Simulation summary

r2SCAN predicts that anatase TiO2 (I41/amd) with Sn on 1.56% of the Ti sites (4.6×10²⁰ cm⁻³) (periodic array of neutral dopants, at the undoped r2SCAN lattice, no spin-orbit coupling) (remark: not checked against measurements) has a ratio of free-carrier concentration in the host bands to dopant concentration of 0.00. r2SCAN predicts that bulk GaP (F-43m) in which 3.12% of the gallium sites are occupied by boron (impurity density 7.7×10²⁰ cm⁻³) (periodic dopants in the neutral charge state, lattice vectors of the r2SCAN-relaxed undoped host, spin-orbit effects omitted) (remark: not checked against measurements) has a ratio of free-carrier concentration in the host bands to dopant concentration of 0.00. TASK on r²SCAN geometries predicts that GaN (space group P6_3mc) doped with 6.1×10²⁰ cm⁻³ of Sc replacing 1.39% of the Ga atoms (periodic dopants in the neutral charge state, lattice vectors of the r2SCAN-relaxed undoped host, spin-orbit effects omitted) (remark: not checked against measurements) has a ratio of free-carrier concentration in the host bands to dopant concentration of 0.00. TASK on r²SCAN geometries gives B-doped AlN (P63mc, 2.78% of Al sites substituted, 1.3×10²¹ cm⁻³) (periodic dopants in the neutral charge state, lattice vectors of the r2SCAN-relaxed undoped host, spin-orbit effects omitted) (remark: not checked against measurements) a ratio of free-carrier concentration in the host bands to dopant concentration of 0.00. LAK on r²SCAN geometries predicts that Ti-doped Si (Fd-3m, 3.12 at.% substitutional Ti, 1.5×10²¹ cm⁻³) (periodic dopants in the neutral charge state, lattice vectors of the r2SCAN-relaxed undoped host, spin-orbit effects omitted) (remark: not checked against measurements) has a ratio of free-carrier concentration in the host bands to dopant concentration of 0.00. r2SCAN gives bulk AlP (F-43m) in which 3.12% of the aluminum sites are occupied by carbon (impurity density 7.6×10²⁰ cm⁻³) (periodic dopants in the neutral charge state, lattice vectors of the r2SCAN-relaxed undoped host, spin-orbit effects omitted) (remark: not checked against measurements; one dopant per cell can't show mixed charge states) a ratio of free-carrier concentration in the host bands to dopant concentration of 0.00. LAK on r²SCAN+rVV10 geometries predicts that P-doped 2H-MoTe2 (P63/mmc) with 1% of Te sites substituted (2.6×10²⁰ cm⁻³) (bulk layered material, ordered neutral dopants, lattice constants fixed at pristine r2SCAN+rVV10 values, SOC neglected) (remark: not checked against measurements; one dopant per cell can't show mixed charge states) has a ratio of free-carrier concentration in the host bands to dopant concentration of 0.00. HSE06 on r²SCAN geometries gives 4H-SiC (P63mc) with O on 1.56% of the C sites (7.6×10²⁰ cm⁻³) (periodic array of neutral dopants, site beside 4 Si (quasi-cubic), at the undoped r2SCAN lattice, site symmetry m, no spin-orbit coupling) (remark: not checked against measurements; another form is close in energy, and other methods may prefer it; one dopant per cell can't show mixed charge states) a ratio of free-carrier concentration in the host bands to dopant concentration of 0.00. TASK on r²SCAN geometries predicts that bulk GaAs (F-43m) in which 1.56% of the gallium sites are occupied by zirconium (impurity density 3.4×10²⁰ cm⁻³) (periodic dopants in the neutral charge state, lattice vectors of the r2SCAN-relaxed undoped host, spin-orbit effects omitted) (remark: not checked against measurements; one dopant per cell can't show mixed charge states) has a ratio of free-carrier concentration in the host bands to dopant concentration of 0.00. r2SCAN predicts that 4H-SiC (P63mc) with Cd on 6.25% of the C sites (3.0×10²¹ cm⁻³) (periodic array of neutral dopants, site beside 4 Si (hexagonal), at the undoped r2SCAN lattice, site symmetry 3m, no spin-orbit coupling) (remark: not checked against measurements; the structure may be peculiar to so small a cell; another form is close in energy, and other methods may prefer it; one dopant per cell can't show mixed charge states) has a ratio of free-carrier concentration in the host bands to dopant concentration of 0.00.